Computed values

wurtzite gallium nitride, Os-for-Ga substitution, charge state +3, S = 1, approximately C_3v symmetry by DFT-HSE06 -> net spin on all the Ga atoms 0.17 electrons, net spin on all the N atoms 0.72 electrons, net spin on all the Os atoms 1.11 electrons
β-Ga2O3 (C2/m), vacancy of O next to a vacancy of O, charge +1, spin 1/2, on the O site with 3 Ga at a mean 1.91 Å and the O site with 3 Ga at a mean 1.87 Å, about C1 symmetry by PBEsol on HSE06 geometries (remark: this charge is never the stable one) -> net spin on all the Ga atoms 0.65 electrons, net spin on all the O atoms 0.35 electrons